Calculated properties

compound; system; method; remark; interatomic distance from the attacked La center to the leaving-group O [Å]; La···Br separation of the attacked centre and the guest molecule's Br [Å]; separation between the incoming molecule's Br and the transferred H [Å]; distance between the leaving O and the transferred H [Å]
amorphous La2Si2O7; reaction La-O + HBr → La-Br + H-O of one molecule with one La-O bond, at one 2.41 Å bond picked for a low transition state, with the attacked La bonded to 7 O, and the leaving O to 1 Si and 2 La at angles of 97° and 121° to the bond, in the product; r2SCAN+rVV10; "a learned potential made the glass; other bonds change too; the molecule falls apart with no barrier; the attacked bond doesn't fully break"; 2.74; 3.35; 2.23; 0.99